(310) Si1 Ti3 surface [P4₂/n]; DFT-PBEsol; surface formation energy 2.3 J/m^2
CaY2Te4 [P2/m], (111) surface; DFT (r2SCAN); surface formation energy 0.3 J/m^2
Sr2YIrO6 [P21/c], (001) surface; DFT (r2SCAN); surface formation energy 1.2 J/m^2
(001) Al4 Rh1 Sr1 surface [Pmma]; r²SCAN+rVV10; surface formation energy 1.1 J/m^2
YHf5N6 [C2/m], (131) surface; DFT (r2SCAN); surface formation energy 1.6 J/m^2
Na2ZnO2 [P21/c], (11-1) surface; DFT (r2SCAN); surface formation energy 0.7 J/m^2
(113) Mn2 Pd9 Sb1 surface [P4/mmm]; DFT (r2SCAN); surface formation energy 1.4 J/m^2
(0001) Cu3 Mn3 Te8 surface [R3̄m]; DFT (r2SCAN); surface formation energy 0.2 J/m^2